Formula  Symmetry  System  Theory  Remark  Theoretical VBM–CBM gap [eV]
K2Rb2OBr2  I4/mmm, #139  -  PBEsol  -  0.97
MoNiAu2  P4mm  -  r²SCAN+rVV10  -  0.00
Tl3Yb  -  (111) slab, thickness ~8 Å, Pb replacing the outermost Tl atoms  r2SCAN  4f levels left out  0.00
AuSb2S2  P2_1/m, #11  ultrathin sheet, 2 ML  HISS  -  0.00
TiHf2Zr3GeSi2  Amm2, #38  -  MS-B86bl  -  0.00
CuMgP  F-43m, #216  (110) slab, 10.2 Å thick film  N12-SX  -  1.17
CsF2  -  (001) slab, thickness ≈ 11 Å  v2-sregTM  -  0.00
MoTi  Pmmn, #59  (100) slab, 6.6 Å thick film  HSE06  -  0.00